Simulation summary

InN3ScY in No. 59, Ge at the In position, on 1 of 8 sublattice sites by r2SCAN+rVV10 → energy of substitution 1.88 eV
CCrMo2N2 in No. 187, Se at the N position, on 1 of 8 sublattice sites by PBEsol (remark: doubtful) → energy of substitution 3.32 eV
ordered W0.25Mo0.75S1.5Te0.5 in No. 156, Fe at the Mo position (site 1 of 3), on 1 of 9 sublattice sites by r2SCAN+rVV10 → energy of substitution 3.37 eV
V6RuCo in Pm-3, Cu substituting for Co, 1 in 4 by MS-PBEl (remark: doubtful: it includes the strain energy of another functional's geometry) → energy of substitution 0.79 eV
ordered Ga0.6Al0.4P in No. 5, Sb at the P position (site 3 of 3), on 1 of 15 sublattice sites by r2SCAN → energy of substitution 1.13 eV
Co6MgP4 in No. 187, Te at the P position (9-fold site), on 1 of 12 sublattice sites by PBEsol → energy of substitution 3.63 eV
Cu3Pt in No. 221, Si at the Pt position, on 1 of 8 sublattice sites by r2SCAN → energy of substitution 0.12 eV
CsCl-type CoSi in Pm-3m, Au substituting for Co, 1 in 16 by r2SCAN+rVV10 → energy of substitution 4.02 eV